DFT results

gas-phase dissociation SiMe2Cl⁻ → SiMe2⁻ + Cl by ωB97M-V//ωB97X-D3(BJ) (remark: not checked against measurements) -> ΔE_diss(0 K) 4.97 eV
gaseous Cl2, name: chlorine by PBE0-D3(BJ)//ωB97X-D3(BJ) -> IE_v 11.38 eV, adiabatic ionization energy (AIE) 11.26 eV
gaseous MoBr(CO)4, name: bromotetracarbonylmolybdenum by ωB97X-D3(BJ) -> min. Hirshfeld spin on one CO ligand 0.01, highest spin population of a single coordinated CO from Hirshfeld analysis 0.12
rhombohedral barium titanium oxide, chromium at an interstitial site by r2SCAN with HSE06 band edges (remark: a lower state may be missing; less sure for a partly filled d or f shell; the host's gap is unsure) -> (2+/3+) defect level above the top of the valence band 1.69 eV, (2+/3+) defect level below the bottom of the conduction band 2.27 eV
Pt5InAs in P4/mmm, r2SCAN structure by HSE06 -> average carrier speed at the Fermi level 9.43 ×10⁵ m/s
amorphous HfO2 with 6.7 OH per nm², reaction Hf(NEtMe)4 → HfC12H32N4(H)* (in which the surface's O-H bond parts, with what it took from the surface in brackets; Hf(NEtMe)4 = tetrakis(ethylmethylamido)hafnium) at a full inhibitor layer of trimethoxy(propyl)silane (bound by Si(nPr)(OMe)3 + H* → SiC5H13O2* + CH4O; 2.5 per nm²), 1.19 nm² cell, gas at 10 Pa by transition-state theory on HSE06-D3(BJ)//r2SCAN+rVV10 (remark: not checked against measurements; an unconfirmed saddle; one patch of a glass that a learned potential made; other bonds change too; with estimated vibrations) -> lg(k_rev/s⁻¹), T = 250 °C 1.9
gaseous GeFCl3, name: trichlorofluorogermane by ωB97X-D3(BJ) -> distance between the germanium and fluorine atoms 1.713 angstrom, Ge–Cl distance (center to ligand) 2.100 angstrom, angle Cl-Ge-Cl 111 deg, Cl–Ge–F angle 108 deg
reaction Al(acac)(CH3)* → Al(acac)* + CH3* on Al-terminated RuAl(100), acac: acetylacetonate by r2SCAN+rVV10//rev-vdW-DF2 (remark: the same calculation in rev-vdW-DF2 missed its lab check) -> activation energy (E_a) relative to the adsorbed reactant state 1.81 eV